GW (G0W0 from r2SCAN) predicts that K$_3$Ta$_2$NbO$_9$ [No. 65] has a theoretical max. energy gap near E$_F$ of 3.136 eV and a theoretical energy of the lowest unoccupied state relative to the highest occupied state of 3.136 eV.

HSE06 predicts that the neutral N self-interstitial in B$_3$N$_2$As [No. 119] (30-atom host supercell) has a theoretical max. energy gap near E$_F$ of 1.183 eV and a theoretical energy of the lowest unoccupied state relative to the highest occupied state of 0.000 eV.